DFT results

Crystal & Symmetry & Case & Functional & Remark & Formation energy [eV] \\
\hline
monoclinic calcium tungsten oxide & P2/c, #13 & neutral W vacancy defect (v_W), pure-element reservoirs, 24-atom supercell & HSE06 hybrid DFT & - & 13.1 \\
hexagonal ordered Sn0.5Ge0.5 & P-6m2, #187 & neutral Ge antisite on the Sn site (Ge_Sn) (site 1 of 3), supercell size: 36 atoms, chemical potential limit: Ge-rich & rSCAN & doubtful: it includes the strain energy of another functional's geometry & 0.2 \\
rhombohedral titanium tantalum carbide TiTaC & R3m, #160 & neutral Ti vacancy defect (v_Ti) (site 1 of 2), pure-element reservoirs, 24-atom supercell & DFT (PBEsol) & - & 4.4 \\
orthorhombic In5Al2N2P5 & Imm2, #44 & neutral In antisite on the Al site (In_Al) (next to 4 P), pure-element reservoirs, 28-atom supercell & DFT (PBEsol) & - & 0.9 \\
orthorhombic ordered Sc0.4In0.2Al0.4N & Imm2, #44 & neutral In antisite on the Al site (In_Al) (site 1 of 2), pure-element reservoirs, 50-atom supercell & TM & doubtful: it includes the strain energy of another functional's geometry & 3.1 \\
tetragonal Au6Cu intermetallic & P4/mmm, #123 & neutral Au vacancy defect (v_Au) (10-fold site), supercell size: 28 atoms, chemical potential limit: Cu-rich & HSE06 hybrid DFT & doubtful: it includes the strain energy of another functional's geometry & 1.0 \\
trigonal Ba3SSe2 & P-3m1, #164 & neutral Se vacancy defect (v_Se), pure-element reservoirs, 24-atom supercell & SevenNet-l3i5 (machine-learned potential) & - & 3.0 \\
rhombohedral BaCoSe2O8 & R-3, #148 & neutral F interstitial (F_i), pure-element reservoirs, 36-atom supercell & r2SCAN+rVV10 & doubtful: it includes the strain energy of another functional's geometry & -0.5 \\
tetragonal ordered PbSnS1.5Se0.5 & P4mm, #99 & neutral Se antisite on the S site (Se_S) (site 1 of 3), pure-element reservoirs, 32-atom supercell & MACE-MPA-0 (machine-learned potential) & - & -0.1 \\
orthorhombic francium platinum telluride Fr2PtTe2 & Immm, #71 & neutral Fr vacancy defect (v_Fr), pure-element reservoirs, 35-atom supercell & DFT-LDA & doubtful: it includes the strain energy of another functional's geometry & 2.0 \\
Y2Ir3PdGa4 & P-4m2 & neutral Ga vacancy (site 1 of 3), 30-atom cell, from the pure elements & PET-OMat-S (machine-learned potential) & - & 1.1 \\
tetragonal silver rhodium selenide AgRh5Se8 & I-4m2, #119 & neutral Rh vacancy defect (v_Rh) (6-fold site), pure-element reservoirs, 28-atom supercell & DFT (PBEsol) & - & 1.9 \\
orthorhombic Nb13Au3 intermetallic & Pmmm, #47 & neutral Au antisite on the Nb site (Au_Nb) (site 3 of 6), supercell size: 32 atoms, chemical potential limit: Nb-rich & optPBE-vdW & doubtful: it includes the strain energy of another functional's geometry & 0.6 \\
orthorhombic lithium scandium titanium oxide LiScTi2O6 & Pmc21, #26 & neutral O vacancy defect (v_O) (next to 1 Li and 2 Ti), pure-element reservoirs, 40-atom supercell & r2SCAN meta-GGA & - & 6.1 \\
monoclinic Ge5Si2C & Pm, #6 & neutral C vacancy defect (v_C), pure-element reservoirs, 32-atom supercell & r2SCAN+rVV10+SOC & doubtful: it includes the strain energy of another functional's geometry & -0.4 \\
monoclinic indium gallium tin oxide In2Ga2SnO8 & C2/m, #12 & neutral Sn antisite on the In site (Sn_In), pure-element reservoirs, 39-atom supercell & HSE06 hybrid DFT & doubtful: it includes the strain energy of another functional's geometry & 1.3 \\
trigonal Hf4PtSe6Te4 & P3m1, #156 & neutral Hf vacancy defect (v_Hf) (site 4 of 4), pure-element reservoirs, 45-atom supercell & MS-B86bl & doubtful: it includes the strain energy of another functional's geometry & 4.1 \\
tetragonal Sr2Rh4Sn3Bi intermetallic & P-4m2, #115 & neutral Sn vacancy defect (v_Sn) (5-fold site), pure-element reservoirs, 30-atom supercell & r2SCAN meta-GGA & - & 3.3 \\
hexagonal yttrium zirconium boride YZrB4 & P6/mmm, #191 & neutral Zr antisite on the Y site (Zr_Y), pure-element reservoirs, 24-atom supercell & PET-OMAD-S (machine-learned potential) & - & -1.0 \\
tetragonal Rh3PtAl4 intermetallic & P4/mmm, #123 & neutral Rh antisite on the Al site (Rh_Al) (next to 8 Rh), pure-element reservoirs, 32-atom supercell & rev-vdW-DF2 & doubtful: it includes the strain energy of another functional's geometry & 2.9 \\
WMnPd14 & P4/mmm & neutral Pd vacancy (site 3 of 5), 32-atom cell, from the pure elements & r2SCAN meta-GGA & - & 1.7 \\
rhombohedral magnesium aluminum selenide Mg3Al2Se6 & R3, #146 & neutral Se vacancy defect (v_Se) (site 1 of 4), pure-element reservoirs, 33-atom supercell & DFT-LDA & doubtful: it includes the strain energy of another functional's geometry & 3.8 \\
Pd6InSb & P-6m2 & neutral Pd vacancy (site 1 of 2), 24-atom cell, from the pure elements & OFR2 & doubtful: it includes the strain energy of another functional's geometry & 1.0 \\
orthorhombic Ti5Ta2Pd intermetallic & Fmm2, #42 & neutral Ta vacancy defect (v_Ta), pure-element reservoirs, 32-atom supercell & r2SCAN meta-GGA & - & 1.5 \\
hexagonal Sc3Pd2In4 intermetallic & P-6, #174 & neutral Sc antisite on the In site (Sc_In) (9-fold site), pure-element reservoirs, 27-atom supercell & HSE06 hybrid DFT & doubtful: it includes the strain energy of another functional's geometry & 1.4 \\
monoclinic MgGeNb2O8 & Cm, #8 & neutral O vacancy defect (v_O) (site 4 of 8), pure-element reservoirs, 36-atom supercell & MACE-MPA-0 (machine-learned potential) & - & 5.0 \\
monoclinic strontium silver chromium selenide SrAgCrSe3 & P21/m, #11 & neutral Se antisite on the Ag site (Se_Ag), pure-element reservoirs, 24-atom supercell & MACE-MPA-0 (machine-learned potential) & - & 1.1 \\
In3GaP3As & Amm2 & neutral Ga-on-As antisite, 32-atom cell, from the pure elements & HSE06 hybrid DFT & doubtful: it includes the strain energy of another functional's geometry & 2.5 \\
tetragonal beryllium zinc sulfide BeZnS2 & I-42d, #122 & neutral S vacancy defect (v_S), pure-element reservoirs, 32-atom supercell & r2SCAN meta-GGA & - & 4.0 \\
tetragonal palladium copper arsenide Pd5CuAs & P4/mmm, #123 & neutral Cu antisite on the Pd site (Cu_Pd) (12-fold site), pure-element reservoirs, 28-atom supercell & WC & doubtful: it includes the strain energy of another functional's geometry & 0.0 \\
G-phase Ti6Ni7Al16 & - & neutral Ti vacancy defect (v_Ti), pure-element reservoirs, 29-atom supercell & r2SCAN+rVV10 & doubtful: it includes the strain energy of another functional's geometry & 2.9 \\
HfZrS3Te & P2/m & neutral Hf interstitial, 24-atom cell, from the pure elements & HSE06+D3(BJ) & doubtful: it includes the strain energy of another functional's geometry & -1.4 \\